Calculated properties

Q: What does rev-vdW-DF2+SOC give for 1T-VTe2 (P-3m1) (-0.5% uniaxial strain along [0001])?
A: The D(E) averaged from about 0.2 eV below to about 0.2 eV above E_F is 0.756 states/eV per atom, the largest local magnetic moment (spin contribution) is 0.815 Bohr magnetons and the maximum magnitude of the site-projected orbital moment is 0.011 Bohr magnetons.